| Formula | Case | Method | Remark | Result |
|---|---|---|---|---|
| C2H6 adsorbed on Si-terminated MnP-type RhSi(011) (axes b < a < c) | - | detailed balance with unit sticking on optB88-vdW//rev-vdW-DF2 | the same calculation in rev-vdW-DF2 missed its lab check on binding energies | log10 of the desorption rate constant in s⁻¹ (200 °C) 10.9; log10 of the desorption rate constant in s⁻¹ (300 °C) 11.3; log10 of the desorption rate constant in s⁻¹ (400 °C) 11.6 |
| 4H-SiC | substitutional vanadium impurity at the carbon site, 4H polytype, quasi-cubic (k) C site, neutral, 3 unpaired electrons, V relaxed off the site, like an interstitial beside a vacancy, 1e20 defects/cm³ | PBEsol (partly with r2SCAN force constants) + T-matrix and Boltzmann transport | the same calculation in r2SCAN missed its lab check; leaves out scattering by the defect's spin or reorientation; from a small supercell, whose images affect the defect strongly | mean phonon-defect scattering rate from the mass change alone (2 THz) 0.17 ns⁻¹; mean phonon-defect scattering rate from the mass change alone (3 THz) 1.0 ns⁻¹; mean phonon-defect scattering rate from the mass change alone (4 THz) 4.3 ns⁻¹; mean phonon-defect scattering rate from the mass change alone (6 THz) 55 ns⁻¹; mean phonon-defect scattering rate from the mass change alone (8 THz) 89 ns⁻¹; mean phonon-defect scattering rate from the mass change alone (12 THz) 42 ns⁻¹ |